Formula  Symmetry  Case  Method  Remark  Result
rutile-structured TiO2  -  (110) film strained 25% of the way to the lattice of WO2, space group Imma, the ideal rutile cell's axes a ≤ b  LDA  not checked against measurements  length of lattice vector a 4.598 Å; lattice parameter b 4.598 Å; c lattice parameter 2.878 Å; volume per formula unit 30.43 Å^3; maximum deviation of the cell angles from 90° 0.8 °
gas-phase protolysis Rh(Me-amd)(CO)2 + HCOOH → Rh(HCOO)(CO)2 + HMe-amd  -  HMe-amd: N,N'-dimethylacetamidine, Me-amd: N,N'-dimethylacetamidinate  PW6B95-D3(BJ)//ωB97X-D3(BJ)  the same calculation in ωB97M-V missed its lab check on transition metals' reaction enthalpies  molar reaction enthalpy ΔrH at T = 298 K 12.4 kJ/mol
amorphous SiO2 with 4.1 OH groups/nm²  -  surface O atom (bonded to Si, and to In of the adsorbate; 0.4 Å below the adsorbate-free surface's top heavy atom; one of 2 alike) beside the adsorbed product of the step O-H* + O-InMe2* → (O)2InMe* + CH4 (earlier: InMe3 binds at O-H and loses Me as CH4), coverage 0.69 per nm²  HSE06 ΔSCF on r²SCAN+rVV10 geometries  its lab check passed, but had no case like this; one small patch, and a learned potential made the glass; the surface is metastable, as it has a lower form; the product may have lower forms  O 1s XPS binding energy referred to the vacuum level of the surface before adsorption and calibrated to a single measured peak 536.68 eV; O 1s CLS relative to the substrate component -1.49 eV
bare, unpassivated (0001) surface of the α polymorph of Al2O3  -  N atom (bonded to 2 C and Si) of intact adsorbed SiH(NMe2)3, coverage 0.73 per nm²  r²SCAN+rVV10  -  smallest bonded N–C distance 1.44 Å; maximum N–C bond length 1.46 Å; bonded N–Si distance 1.70 Å; vertical distance above the highest heavy atom of the adsorbate-free surface 3.2 Å
nickel at the coincidence-lattice interface of molybdenum (110) with the (0001) face of β-phase Si3N4  -  substituting on the most compressed Mo site, one solute atom per 1.05 nm², matched at 15:2 surface cells, rotated by 19.5°, Si3N4 strained by 3.6% and 1.5%  r2SCAN  not checked against measurements; an idealized interface, with no sites tried inside the Si3N4  dopant or impurity segregation energy, bulk Mo substitutional site as zero (negative if trapped) -0.01 eV
free-standing (001) slab of polar orthorhombic (Pca21) ZrO2 with 6 cation layers  -  polar axis c, with 1 × (Cl⁻ added on the positive face and H⁺ added on the negative face) per 27 Å² cell  r²SCAN+rVV10  not checked against measurements  E_surf (mean of both faces, relative to the crystal and free HCl at 0 K) 1.29 J/m^2; E_rel w.r.t. monoclinic P21/c bulk and HCl(g) at 0 K 391.9 meV per cation; energy of the parent bulk crystal relative to the bulk monoclinic (P21/c) phase 34.8 meV per cation
cubic W  Im-3m, No. 229  lithium diffusion by exchange with a vacancy, on W's site, paired with a vacancy of W  optB86b-vdW on r²SCAN geometries  the same calculation in r2SCAN missed its lab check on differences between solutes  activation energy of diffusion with equilibrium vacancies 5.03 eV; activation energy for diffusion with a frozen-in vacancy concentration 1.75 eV
hexagonal Co  P6_3/mmc, No. 194  hydrogen in an interstitial position (H_i), ferromagnetic, most stable site, H next to 6 Co  RPBE  -  d_min(H-Co) 1.81 Å; shortest distance from H to any Co site of the undistorted host lattice 1.77 Å
an extra Mo atom in hydrogenated amorphous carbon (a-C:H) with 36% H  -  charge 0, mean over cells' lowest sites  PBEsol on r²SCAN geometries  not checked against measurements; the glass is a bond-switching model; an electronic state is unsure  insertion energy relative to bulk Mo 2.21 eV; E_sol vs. isolated Mo atom -4.91 eV
4H-SiC  -  carbon divacancy (V_C–V_C), on the quasi-cubic site of C and the quasi-cubic site of C, net spin 1 μB at charge +1 and 0 μB at charge 0  DD-r²SCAN  such barriers missed their lab check, and real ones can be far lower  electron capture barrier from Marcus theory (initial charge state +1) 0.62 eV; Marcus barrier for hole capture in charge state 0 0.84 eV
cubic BAs  F-43m, No. 216  phosphorus in an interstitial position (P_i), in the lowest form on its migration path  PBEsol  not checked against measurements  trace of the relaxation volume tensor for q = -1, EF at the VBM 21.1 Å^3; ΔV_rel (q = -1, EF = EC) 22.2 Å^3
isolated neutral Kr–Sr diatomic system  -  lowest electronic state found, relative to the separate atoms  scalar-relativistic MP2  not checked against measurements  pair interaction energy at an interatomic distance of 4 Å 0.039 eV
beta-Ga2O3  C2/m, No. 12  nitrogen at the oxygen position (N_O), on the O site with 3 Ga neighbours at a mean 1.91 Å, net spin 1 μB at charge +4 and 0 μB at charge +3  r2SCAN  it has rearranged away from the named sites; the same atoms are lower as another defect; one charge is never the lowest (negative U); the spin is unsure; the host also self-traps holes; from an extrapolated curve; such barriers missed their lab check, and real ones can be far lower  Marcus barrier for hole capture in charge state +3 0.29 eV
2H-MoSe2  -  yttrium at the molybdenum position (Y_Mo)  HSE06  the carriers may be the host's own; not checked against measurements  (0/-) CTL above the VBM 0.29 eV; (0/-) CTL below the CBM 1.12 eV; (-/2-) CTL above the VBM 0.77 eV; (-/2-) CTL below the CBM 0.65 eV
O2* dissociation to 2 O* on Rh(111) pre-covered with 11.9 O atoms/nm²  -  1.01 nm² cell  optB88-vdW//rev-vdW-DF2  not checked against measurements  reaction energy with each species adsorbed separately -1.45 eV
OH⁻-induced splitting of Si(OH)3-OSiH3 (SiO2 model cluster) at its Si–O bond under aqueous conditions  -  4 further explicit waters, etchant at 1 mol/L, associative path  ωB97M-V/SMD//B3LYP-D4  this method missed its lab check  gas-phase ΔEel part of the activation Gibbs energy at 25 °C 31.0 kJ/mol; continuum solvation correction ΔΔG_solv to the free-energy barrier at 25 °C 21.1 kJ/mol; ZPE part of the Gibbs barrier (25 °C) 2.0 kJ/mol; thermal contribution to the activation enthalpy (excluding zero-point energy) at 25 °C -4.6 kJ/mol; −TΔS contribution to ΔG‡ at 25 °C 11.7 kJ/mol
amorphous phase of In-Ga-Zn-O with 4:2:3 cation stoichiometry  -  O atom (bonded to 3 In; 2.61 Å from the defect) at an O vacancy holding two H (charge 0; as two H on metals; the missing O was bonded to 4 In; nearest metals In at 2.1 Å, In at 2.2 Å, In at 2.6 Å, In at 2.6 Å and In at 3.3 Å)  HSE06 on r²SCAN geometries  such values missed their lab check; a learned potential made the glass  ¹⁷O QCC (C_Q) 6.31 MHz
Ru(0001)-(2×2) with 0.25 ML of O in hcp sites  -  surface Ru atom (bonded to 9 Ru, and to Br of the adsorbate; 1.2 Å below the adsorbate-free surface's top heavy atom) beside reacted Br2 (split into 2 × Br (on Ru)), coverage 0.99 per nm²  RPBE ΔSCF on r²SCAN+rVV10 geometries  other products may be lower  BE(Ru 3d5/2) relative to the Fermi edge with single-line experimental calibration 279.57 eV; Ru 3d5/2 CLS relative to the substrate component -0.42 eV
amorphous ZrSiO4 network  -  reaction Zr-O + H2O → Zr-OH + H-O of one molecule with one Zr-O bond, at one 2.07 Å bond picked for a low transition state, with the attacked Zr bonded to 5 O, and the leaving O to 3 Zr at angles of 99° and 155° to the bond  PBE0-D3(BJ) on r²SCAN+rVV10 geometries  not checked against measurements; a learned potential made the glass; other bonds change too; the search is unsure in glasses with a metal  initial-state energy (molecule next to the bond) referenced to the free gas and the bare glass -1.28 eV
entrance-channel complex of the gas-phase AlH(CH3)2 + OH → Al(CH3)2 + H2O abstraction  -  doublet  PW6B95-D3(BJ)//ωB97X-D3(BJ)  not checked against measurements  enthalpy change from the free reactants at 298 K -222.5 kJ/mol
amorphous In-Ga-Zn oxide (In:Ga:Zn = 5:1:3)  -  Zn atom (bonded to 5 O; 3.49 Å from the defect) at interstitial H (charge +1; as a hydroxyl; nearest metals Zn at 2.3 Å, In at 2.6 Å, In at 2.7 Å, In at 2.8 Å and In at 2.9 Å)  HSE06 on r²SCAN geometries  such values missed their lab check; a learned potential made the glass  ⁶⁷Zn quadrupole coupling constant (C_Q) -10.9 MHz
third transition state in the aqueous cleavage of the Si-N bond of Si(CH2SiH3)(OH)2-NHSiH3 (a cluster model of SiCN) by F⁻  -  3 further explicit waters, etchant at 1 mol/L, associative path; at this point: Si-N breaks and H transfer  ωB97M-V/SMD//B3LYP-D4  -  Wiberg bond index of the Si–N bond to the leaving group 0.23; intrinsic atomic orbital partial charge on the central silicon atom 1.81 e; IAO atomic charge on the departing N atom -0.98 e
bare Cu(111)  -  reaction Ru(EtCp)2 → Ru(EtCp)* + EtCp* (Ru(EtCp)2 = bis(ethylcyclopentadienyl)ruthenium) at a full inhibitor layer of butanethiol (bound by BuSH → C4H9S* + ½ H2; 6.1 per nm²), 1.48 nm² cell, gas at 10 Pa  transition-state theory on r²SCAN+rVV10  not checked against measurements; a surface atom is drawn up, over an unknown barrier; from a constrained structure, not a true saddle; its electronic state is in doubt; the final products' energy is unknown; with estimated vibrations  log10 of the net rate per site in s⁻¹ at 150 °C, for this reaction in the absence of competing ones -53.7; log10 of the net rate per site in s⁻¹ at 250 °C, for this reaction in the absence of competing ones -43.5; log10 of the net rate per site in s⁻¹ at 350 °C, for this reaction in the absence of competing ones -36.6
F-decorated O vacancy near the interface of amorphous Al2O3 on amorphous InGaZnO4  -  2.5 Å into the amorphous InGaZnO4 from interface 2  HISS  one site in one model; a nearby site is lower; a lower state of another sort isn't counted; a lower structure may be missing; not checked against measurements  E_reaction (passivation, F2 reservoir) at EF = E_midgap of amorphous InGaZnO4, negative for exothermic -3.26 eV; reaction energy of passivation by HF with release of 1/2 H2, Fermi level at midgap of amorphous InGaZnO4 (negative = exothermic) -0.22 eV